Simulation summary

PBEsol on r2SCAN+rVV10 geometries gives a vacuum-separated Hf₀.₅Zr₀.₅O₂ (001) slab containing 6 cation layers and constructed from the monoclinic structure (space group P21/c) (Hf and Zr in alternate planes, 2×1 cell, bare, doped with 1 Ge for Hf per 53 Å² cell, dopants in the outermost cation layer at the face with the lower vacuum level before doping) (remark: the same calculation in r2SCAN+rVV10 missed its lab check; includes a lasting rearrangement of the host) an E_seg(Ge) vs. slab center, negative means segregation is favored of -1.078 eV per Ge.